Calculated properties

polar orthorhombic (Pca21) HfO2 with Y on 12.5% of the cation sites and compensating vacancies on 3.12% of the O sites, clamped to the polar phase's (111) plane at -2% biaxial strain, in its own lowest orientation, one quasi-random Hf28Y4O62 cell / DFT (LDA) (remark: not checked against measurements) / energy relative to the polar Pca21 film -0.4 meV per formula unit
a-In-Zn-O (cation ratio In:Zn = 1:1), O atom (neighbours Zn at 1.96 Å (which has 3 O), Zn at 1.98 Å (4 O), Zn at 2.17 Å (4 O), In at 2.18 Å (6 O); 2.78 Å from the defect) at interstitial H (charge -1; as H on metal; nearest metals Zn at 1.7 Å, In at 1.9 Å, Zn at 2.9 Å, Zn at 3.3 Å and Zn at 3.4 Å) / HSE06 ΔSCF on r2SCAN geometries (remark: not checked against measurements; a learned potential made the glass; usually not the lowest form at this charge; includes a lasting rearrangement of the glass; without the cell's charged background, about 0.2 eV higher per unit of positive charge) / core-level O 1s binding-energy shift (relative to its element's mean in the defect-free film) 0.35 eV
amorphous Ta2O5 with 4.7 OH per nm², surface Ta atom (bonded to 5 O, and to S of the adsorbate; 3.8 Å below the adsorbate-free surface's top heavy atom) beside intact adsorbed EtSH, coverage 0.79 per nm² / r2SCAN on r2SCAN+rVV10 geometries (remark: one small patch, and a learned potential made the glass; the surface is metastable, as it has a lower form) / Bader charge of Ta (ground state) 2.88 e / Bader charge of Ta (with the core hole, counting its charge) 2.75 e
fluorine-passivated α-Al₂O₃(0001) with 10.2 fluorine atoms per nm², ligand transfer F* + SiHCl(CH3)2 → H* + SiFCl(CH3)2, which hands H to a top Al atom (originally bonded to 2 O and 2 F), surface unit cell of 1.37 nm² / rev-vdW-DF2//r2SCAN+rVV10 (remark: r2SCAN+rVV10 missed its lab check on barriers; a more strongly bound state lies off this path; the starting site has a lower form) / overall barrier (largest rise from any state to a later one, desorption included) 0.70 eV
silicon, S_Si-Fᵢ, charge 0, C1 but nearly Cs symmetry, atom: the defect's F, with 1 Si as neighbours / DFT-r2SCAN (remark: a nearby empty level may soften the modes too much) / on-site force constant (stiffest axis, with all other atoms held) 31.8 eV/Å² / on-site force constant (middle axis, with all other atoms held) 1.13 eV/Å² / on-site force constant (softest axis, with all other atoms held) 0.85 eV/Å²
gas-phase dissociation SnMe(NMe2)3⁺ → SnMe(NMe2)2 + NMe2⁺ (rearranged) / ωB97M-V//ωB97X-D3(BJ) (remark: not checked against measurements) / dissociation energy at 0 K 1.29 eV
interstitial hydrogen near the interface between GeO₂ and Ge(110), host a-GeO₂, depth from interface 2: 0.9 Å, bonded neighbors: 1 O at q = +1, 1 O at q = -1 / TASK (remark: one site in one model; shallow levels aren't counted; includes a wider rearrangement of the stack; the H stays a proton, with its electrons on the stack's own atoms) / stable charge with the Fermi level at the VBM of Ge 1 e / stable charge with the Fermi level at the CBM of Ge -1 e
otherwise H-covered AlN(0001), reaction OH* + H* → O* + H2(g) (elimination from an adsorbed fragment; the group's H leaves with the other site's H, and its O atom bonds to that site) at two neighbouring top atoms (Al-OH and Al-H), H on three top atoms in four, 1.00 nm² cell / ωB97M-V//r2SCAN+rVV10 (remark: not checked against measurements; the surface rearranged as it relaxed) / activation barrier (from the start of the path) 0.93 eV / reverse barrier (from the adsorbed products) 0.51 eV
MgO [Fm-3m], N on O's site next to a vacancy of O, charge 0, spin 1/2, about C2v symmetry, nucleus: Mg with 1 N at 2.04 Å and 4 O at 2.04 to 2.13 Å, 3.14 Å from the atom with the most spin, mean of 2 alike / PBEsol on HSE06 geometries / quadrupole coupling eQVzz/h of ²⁵Mg -11.6 MHz / net spin on the atom (in its Voronoi cell) 0.091 electrons
As_In near the interface of HfO₂ on InAs(001) with In termination, 3.5 Å into the InAs from interface 2, the lower cation-terminated (001) face of InAs against HfO2, at a site bonded to 4 As / DFT-HSE06 (remark: one site in one model; one charge is only metastable; this method missed its lab check) / transition level above valence band of InAs (+2/+1) 0.59 eV / transition level below conduction band of InAs (+2/+1) -0.34 eV / transition level above valence band of amorphous HfO2 (+2/+1) 2.70 eV / transition level below conduction band of amorphous HfO2 (+2/+1) 2.85 eV / transition level above valence band of InAs (+2/0) 0.52 eV / transition level below conduction band of InAs (+2/0) -0.28 eV
hydroxylated (-111) surface of monoclinic ZrO₂ with 4.5 bridging OH groups per nm², O atom (bonded to C, and to Zr of the surface; one of 2 alike) of intact adsorbed CO2, surface coverage 0.75 nm⁻² / r2SCAN ΔSCF on r2SCAN+rVV10 geometries (remark: its lab check passed, but had no case like this; a bond of the surface opens) / core-level O 1s binding energy (from the vacuum level of the adsorbate-free surface, calibrated to one measured line) 536.57 eV / core-level O 1s binding-energy shift (relative to the substrate's own line) 1.91 eV / initial-state part of the O 1s shift (relative to the substrate's own line) 0.71 eV / final-state (screening) part of the O 1s shift (relative to the substrate's own line) 1.20 eV
amorphous Si₃N₄ surface with 4.3 F/nm² and 4.3 NH/nm², etch step (*N)2(*NH)SiF + HF(g) + HF(g) → (*N)(*NH)SiF2 + *NH + HF(g) (HF breaking the Si-N back bond (to *N), with a second HF as the proton's relay), Si center, neighbors before reaction F (1.59 Å), N (1.69 Å), N (1.80 Å) and N (1.84 Å), scission of the 1.80 Å bond, 1.16 nm² cell / r2SCAN+rVV10 (remark: a ligand bridges two atoms, which the equation doesn't show; its edge-sharing tetrahedra may be unusually reactive; one patch of a glass that a learned potential made; one site of one small amorphous model; the surface is metastable, as it has a lower form) / zero-point correction to the reaction energy (from the separated reactants to the separated products) 0.16 eV
gaseous Si(nPr), name: propylsilicon / binary-encounter-Bethe (BEB) theory on G0W0 levels//ωB97X-D3(BJ) (remark: not checked against measurements) / total electron-impact ionization cross section at 50 eV 13.0 Å² / total electron-impact ionization cross section at 70 eV 13.2 Å² / total electron-impact ionization cross section at 100 eV 12.4 Å² / total electron-impact ionization cross section at 200 eV 9.37 Å² / total electron-impact ionization cross section at 500 eV 5.30 Å² / total electron-impact ionization cross section at 1000 eV 3.17 Å²
clean (110) surface of tungsten, Si atom (bonded to 4 Cl) of intact adsorbed SiCl4, surface coverage 0.88 nm⁻² / r2SCAN on r2SCAN+rVV10 geometries (remark: at best metastable, as a reacted form is lower) / Bader charge of Si (ground state) 2.85 e / Bader charge of Si (with the core hole, counting its charge) 1.83 e / adsorbate's gain of Bader electrons with the core hole (which overstates the charge transfer) 1.01
gaseous B(CF3)2, name: bis(trifluoromethyl)boron / G0W0@ωB97X-D3(BJ)//ωB97X-D3(BJ) (remark: not checked against measurements) / binding energy of occupied level 7 (counted from the highest, with levels of like energy grouped) 16.5 eV / binding energy of occupied level 8 (counted from the highest, with levels of like energy grouped) 17.4 eV / binding energy of occupied level 9 (counted from the highest, with levels of like energy grouped) 20.2 eV / binding energy of occupied level 10 (counted from the highest, with levels of like energy grouped) 20.7 eV / binding energy of occupied level 11 (counted from the highest, with levels of like energy grouped) 21.6 eV / binding energy of occupied level 12 (counted from the highest, with levels of like energy grouped) 24.2 eV
bare Rh(111), band of the Rh-O stretch of O bonded to Mo and Rh (2 modes per cell) at the reacting site after the step MoO2Cl2 → MoO2Cl* + Cl*, 1.0 nm² cell / r2SCAN+rVV10 (remark: the product may have lower forms) / mean length of the stretching bonds 2.104 Å / Cartesian force constant between the bond's two atoms (along the bond) 5.0 eV/Å²